formula	symmetry	case	method	CBM depth below vacuum [eV]
calcium metatantalate (100) surface	P42/mnm	4.9 Å film	PBE	4.3